barium bismuth oxide BaBi2O4 (R-3m) | r2SCAN+rVV10 and r2SCAN | electron polaron effective mass: 4.6 m₀
yttrium chromium oxide Y2CrO6 (I-42m) | r2SCAN | electron polaron effective mass: 4.0 m₀
ScVO4 (P2/c) | r2SCAN | electron polaron effective mass: 13 m₀
type-I clathrate Si (Pm-3n) | r2SCAN | electron polaron effective mass: 0.82 m₀ | hole-polaron mass m_pol: 0.73 m₀
BaS3 (P-421m) | r2SCAN+rVV10 and r2SCAN | electron polaron effective mass: 1.0 m₀
La2SiO5 (C2/c) | r2SCAN | electron polaron effective mass: 2.9 m₀
Ge3Sb4O12 (I-43d) | r2SCAN | electron polaron effective mass: 3.9 m₀ | hole-polaron mass m_pol: 12 m₀
Ca5Al2Si2N8 (Pbcn) | r2SCAN | electron polaron effective mass: 2.3 m₀ | hole-polaron mass m_pol: 3.7 m₀
scheelite-type YVO4 | r2SCAN | electron polaron effective mass: 15 m₀
bismuth vanadium oxide Bi4V2O11 (Cm) | r2SCAN | electron polaron effective mass: 14 m₀
hafnium titanium nickel antimonide HfTi2Ni4Sb4 (I-42m) | r2SCAN | electron polaron effective mass: 1.3 m₀
SbP5 (Cm) | r2SCAN+rVV10 and r2SCAN | electron polaron effective mass: 0.40 m₀
brannerite-type MgV2O6 (C2/m) | r2SCAN | electron polaron effective mass: 9.6 m₀
brannerite CdV2O6 | r2SCAN | electron polaron effective mass: 5.3 m₀
yttrium silver bismuth sulfide Y4AgBiS8 (R3m) | r2SCAN+rVV10 and r2SCAN | electron polaron effective mass: 1.1 m₀
holmium aluminum oxide HoAlO3 (Pnma) | r2SCAN | electron polaron effective mass: 3.8 m₀